[r²SCAN] MgIr2Ga (P4/mmm): average QTAIM atomic volume of Mg = 4.8 Å^3, average QTAIM atomic volume of Ir = 21.1 Å^3, average QTAIM atomic volume of Ga = 9.8 Å^3
[r²SCAN] intermetallic Ta5Nb2W5 (C2/m, monoclinic): elastic constant C44 = 87.7 GPa, elastic constant C55 = 58.9 GPa, elastic constant C66 = 62.9 GPa, elastic constant C15 = 1.3 GPa, elastic constant C25 = 0.1 GPa, elastic constant C35 = 2.9 GPa